Calculated properties

r2SCAN+rVV10 run on Si(100)-(2×1), with one H on each dimer atom, band of the skeletal bend at CH bonded to two C and Hf (mixed with the skeletal bend at Hf bonded to five C, two N and Si; bend of CH bonded to two C and Hf; 2 modes per cell) at the reacting site after the step Si-H* + HfCp(NMe2)3 → Si-Hf(C5H5)(NMe2)2* + HNMe2, 1.2 nm² cell (remark: the product may have lower forms) finished: intensity-weighted average harmonic wavenumber = 859 1/cm
r2SCAN+rVV10 run on amorphous SiO₂ with 4.1 OH/nm², band of the rock of CH3 bonded to N (the lower in wavenumber of 2 such; 3 modes per cell) at the reacting site after the step O-H* + SiMe3(NMe2) → O-SiMe2(NMe2)* + CH4, slab model with a cell area of 1.5 nm² (remark: such values missed their lab check in r2SCAN+rVV10; one small patch, and a learned potential made the glass; noisy force constants; the product may have lower forms) finished: intensity-weighted average harmonic wavenumber = 1146 1/cm, harmonic frequency with H replaced by D = 924 1/cm